DFT results

Crystal  Case  Method  Remark  Quadrupole coupling C_Q of ¹⁷O [MHz]
InGaZnO$_4$ in a low-density amorphous state at 5.53 g/cm³  O atom (bonded to 1 In, 1 Ga and 1 Zn; 2.24 Å from the defect) at interstitial H (charge -1; as a hydroxyl; nearest metals In at 2.5 Å, In at 2.7 Å, Ga at 2.9 Å, In at 3.0 Å and Ga at 3.0 Å)  LAK on r2SCAN geometries  such values missed their lab check; a learned potential made the glass; it may ionize in a larger cell; metals trap two of the electrons, and in HSE06 such forms are almost never as stable as charge +1  5.23